| Crystal | Space group | System | Theory | Remark | E$_{ads}$ per Cl atom (vs. ½ Cl$_{2}$, negative = exothermic, ZPE excluded) [eV] |
|---|---|---|---|---|---|
| MoP | P-6m2 | free-standing 1.11 nm thick (0001) film, 7 atomic layers, both faces Mo-terminated, with 5.5 Cl atoms/nm² adsorbed in an ordered layer on the top face | DFT-r2SCAN | not checked against measurements; the adsorbed atoms are so close that they probably repel and overlap | -3.25 |